DFT results

According to r2SCAN+SOC, the neutral point defect v$_{\mathrm{In}}$ (next to 4 In and 8 Sc) in In$_3$Sc$_2$ (space group #83) (30-atom cell, Sc-rich) (remark: doubtful: it includes the strain energy of another functional's geometry) has a ΔE$_f$ of 1.32 eV.
At the hybrid DFT (HSE06) level, TcLaNa$_2$N$_4$ (space group #5) shows a lowest photon energy hν with α ≥ 10 μm⁻¹ of 2.677 eV, a reflectivity at 589 nm of 23.21 %, a RI at 589 nm of 2.859, an imaginary part of the refractive index at 589 nm of 0.000, a RI at 193 nm of 2.376 and an imaginary part of the refractive index at 193 nm of 1.355.
At the vdW-DF-cx level, the neutral point defect Ta$_{\mathrm{Nb}}$ (site 2 of 2) in WNb$_2$TaS$_8$ (space group #160) (36-atom cell, from the pure elements) (remark: doubtful: it includes the strain energy of another functional's geometry) shows a ΔE$_f$ of 0.05 eV.
According to DFT (PBEsol), Mo3Pt2Cu3 (space group P-4m2) has a D(E) averaged from about 0.4 eV below to about 0.4 eV above E$_F$ of 0.661 states/eV per atom.
At the r2SCAN+D3(BJ) level, the point defect Au$_{\mathrm{Pd}}$ (site 2 of 3) in Pd$_4$CaSr$_2$Sb$_3$ (space group #21) (1 in 12) shows a D(E) averaged from about 0.4 eV below to about 0.4 eV above E$_F$ of 0.406 states/eV per atom.
At the HISS level, BiTi$_2$(100) surface (space group #139) (10.2 Å film) shows a D(E) averaged from about 0.2 eV below to about 0.2 eV above E$_F$ of 0.792 states/eV per atom.
At the optPBE-vdW level, the point defect As$_{\mathrm{Si}}$ (site 2 of 4) in ordered Sn$_{0.2}$Si$_{0.8}$ (space group #15) (1 in 24) (remark: doubtful) shows an energy of substitution of 0.24 eV.
At the PET-OMat-S (machine-learned potential) level, SiGe$_2$N$_4$ (space group #11) shows a volume per atom of 12.0 Å³ per atom.
According to DFT (r2SCAN), MoTi$_3$Hf$_2$Si$_4$ (space group #6) has a volume per atom of 15.9 Å³ per atom.
According to DFT (r2SCAN), Pt$_5$AlP (space group #123) has a calculated band-gap energy of 0.00 eV.
At the DFT (r2SCAN) level, the (110) face of SrCO$_3$ (strontium carbonate) (space group #40) (5.4 Å film) shows a mean NN distance of 1.504 Å, a slab thickness between the outermost nuclei of 5.514 Å and a shortest interatomic distance of 1.259 Å.
At the DFT (PBEsol) level, the neutral point defect Zn$_{\mathrm{Cd}}$ (site 3 of 4) in Zn$_2$Cd$_4$Se$_5$Te (space group #156) (36-atom cell, from the pure elements) shows a ΔE$_f$ of -0.27 eV.
According to DFT (r2SCAN), a neutral Au interstitial in Ca2Au3Zn6 (space group P31m) (33-atom cell) has a largest displacement magnitude among host-lattice atoms of 0.407 Å.
According to DFT (r2SCAN), Zr$_3$Sc$_6$SO$_2$ (space group #12) has a D(E) averaged from about 0.4 eV below to about 0.4 eV above E$_F$ of 0.862 states/eV per atom, a Hill-averaged shear modulus G$_H$ of 43.09 GPa, a Hill Young's modulus E$_H$ of 111.6 GPa, a Sc$_2$ZrO–Sc$_2$ZrS mixing energy (Cmmm endmembers as reference) of 28.80 meV/atom, a Poisson's ratio (Hill) of 0.294 and a v$_L$ (polycrystal) of 5.790 km s⁻¹.
At the hybrid DFT (HSE06) level, L12 Ni$_3$Pt(311) surface (space group #221) (4.3 Å film) (remark: doubtful) shows an electron work function of 4.56 eV.
According to DFT (PBEsol), Pt$_2$Co(10$\bar{1}$0) surface (space group #189) (12.6 Å film) has a total magnetic moment per atom of 0.94 Bohr magnetons per atom.
According to DFT (PBEsol), a (10-11) film of RhPt (about 9 Å thick ({533} on the underlying cubic axes), with Co for the outermost Pt) has a total magnetic moment per atom of 0.34 Bohr magnetons per atom.
According to hybrid DFT (HSE06), ordered Mg$_{0.5}$Zn$_{0.5}$Se (space group #33) has a lattice parameter along the a axis of 7.139 Å, a lattice parameter b of 8.265 Å, a c of 6.719 Å, a ρ$_{calc}$ of 4.149 g cm⁻³, a mean NN distance of 2.496 Å and a shortest interatomic distance of 2.470 Å.
At the DFT (PBEsol) level, the neutral point defect Zn$_{\mathrm{i}}$ in Zn$_7$Pt$_4$Ba$_3$ (space group #2) (28-atom cell) shows a D(E) averaged from about 0.4 eV below to about 0.4 eV above E$_F$ of 0.443 states/eV per atom.
At the DFT (PBEsol) level, Sn$_4$AuAg$_{11}$ (space group #6) (far pair) (remark: doubtful) shows a D(E) averaged from about 0.4 eV below to about 0.4 eV above E$_F$ of 0.288 states/eV per atom.
At the DFT (PBEsol) level, Cu$_4$Ni$_5$(001) surface (space group #139) (7.0 Å film) shows a surface energy per unit area of 2.31 J/m^2.
According to HSE12s, Al$_2$Pt$_8$Rh(100) surface (space group #12) (13.3 Å film) has a D(E) averaged from about 0.2 eV below to about 0.2 eV above E$_F$ of 0.604 states/eV per atom.
According to BEEF-vdW, a P_S center in tetragonal Cs₂TaSI₅ (space group #107) (1 in 4) (remark: doubtful: it includes the strain energy of another functional's geometry) has an energy of substitution of 2.77 eV.
According to HSE12s, Ti$_3$WC$_4$(100) surface (space group #139) (4.3 Å film) (remark: doubtful) has a D(E) averaged from about 0.2 eV below to about 0.2 eV above E$_F$ of 0.265 states/eV per atom.
At the DFT (PBEsol) level, SnCuAu (space group #129) (remark: doubtful: two programs disagree under PBEsol) shows a reflectivity at 589 nm of 78.69 % and a RI at 193 nm of 0.951.
At the DFT-LDA level, the neutral point defect Sn$_{\mathrm{Mg}}$ in SnYMg$_2$N (space group #123) (30-atom cell, from the pure elements) (remark: doubtful: it includes the strain energy of another functional's geometry) shows a ΔE$_f$ of 1.99 eV.
According to PET-OMAD-S (machine-learned potential), NbCu2 (space group I4/mmm) has a volume per atom of 13.5 Å³ per atom.
According to r2SCAN+rVV10, Zr$_2$HfS$_5$Te (space group #1) (remark: doubtful: it includes the strain energy of another functional's geometry) has an E$_{form}$ of -1.72 eV per atom.
At the WC level, Ni$_5$Sc$_4$Sr(110) surface (space group #123) (6.8 Å film) shows an electron work function of 2.63 eV.
According to r2SCAN+D3(BJ), ZnAg$_2$F$_5$(001) surface (space group #63) (15.9 Å film) has a surface energy per unit area of 0.36 J/m^2.
At the HSEsol level, Pt2Pd8Bi (space group C2/m) shows a calculated band-gap energy of 0.00 eV.
At the DFT (r2SCAN) level, MoTiZrO$_6$ (space group #1) shows a total magnetic moment per atom of 0.22 Bohr magnetons per atom.